We ran LDA on TiVS4 (space group P-3m1, trigonal) (remark: doubtful) and found that its ΔHf is -1.26 eV atom⁻¹.
When YRh3B2 (space group P6/mmm, hexagonal) is calculated with r2SCAN, the ΔHf is -0.78 eV atom⁻¹.
We ran PET-OMAD-S (machine-learned potential) on Hf2Ta7C6 (space group P1, triclinic) and found that its ΔHf is -0.74 eV atom⁻¹.
We ran MACE-MPA-0 (machine-learned potential) on ordered Mg0.5Cd0.5Mn2SSe2 (space group P1, triclinic) (remark: not the ground state) and found that its ΔHf is -0.63 eV atom⁻¹.